DFT results

1. Ba<sub>2</sub>AlTaSe<sub>6</sub> (P4/mmm, #123): LDA density of states within about 0.2 eV of the Fermi level 0.241 states/eV per atom